Calculated properties

Task: estimate the one-shot HSE06 on r2SCAN+rVV10 orbitals and geometries result for a free-standing (110) film of 8 cation layers cut from polar orthorhombic (Pca21) ZrO2 (polar axis c, with 3 HCl taken up on each face per 37 Å² cell) (remark: this method missed its lab check; sensitive to the arrangement of H; the k-mesh can miss a band edge).
Answer: IP (bulk VBM, average of both sides) 9.41 eV

Q: What does r2SCAN+rVV10 give for a slab model of the tetragonal Hf0.5Zr0.5O2 (112) surface (P42/nmc, free-standing, 8 cation layers) (hkl for a 3.6 × 3.6 × 5.2 Å cell, Hf/Zr planes alternating, 3 × (O → NH) per face per 37 Å²) (remark: the same calculation in HSE06 missed its lab check; sensitive to the arrangement of H; the k-mesh can miss a band edge)?
A: The IP (bulk VBM, average of both sides) is 5.58 eV.